According to r2SCAN molecular dynamics, the recoil ejection of Hf from the surface of HfO2(-111) (monoclinic phase), bare surface modified by O → S exchange at 6.9 nm⁻² (kick along the outward normal to the Hf atom, which has 5 Hf-S bonds to the surface and lies 1.21 Å below the highest atom, 1.31 nm² cell at 0 K, one trajectory after a recoil of 16.09 eV, the departing fragment being the kicked atoms with any ligands that hung on them, less any that have broken away) has a greatest force pulling the departing fragment back of 7.03 eV/Å and a rise of the departing fragment at the greatest force of 4.09 Å.